Calculated properties

Compound  Space group  Case  Method  min. optical phonon freq. at Γ (imag. as negative) [1/cm]
1T-HfSe2  P-3m1  +1.5% biaxial strain in the (0001) plane, other dimensions held  PBE+D3(BJ)  99.06
HfTiN  Pmn21  -  PET-OMat-S (machine-learned potential)  71.60
Ni9GaAl2  P4/mmm  -  SevenNet-l3i5 (machine-learned potential)  98.98
CdTiPAs  R3m  +1% biaxial strain in the (0001) plane  PET-MAD-S 1.6 (machine-learned potential)  54.25